Within SevenNet-l3i5 (machine-learned potential), hexagonal Ni3Sn (space group P63/mmc) (+1.6% biaxial strain parallel to (10-10)) (remark: without LO-TO splitting) is found to have a highest Γ-point phonon frequency of 242 cm-1.